{"compound": "cubic Cu", "space_group": "Fm-3m, #225", "system": "brittle cleavage along a (111) sheet of Ag solutes occupying Cu lattice sites, Ag coverage 2.01 atoms nm⁻² or 1 per 9 primitive 1×1 cells, no net cell charge, cleavage through a 2.06 Å interlayer gap", "method": "RPBE on rescaled r²SCAN geometries", "remark": "the same calculation in r2SCAN missed its lab check", "change in relaxed cleavage energy per silver atom (energy of segregation from the crystal to the cleaved surface, negative means embrittlement) [eV]": -0.48, "relative change in relaxed cleavage energy compared with the pristine crystal [%]": -6.6}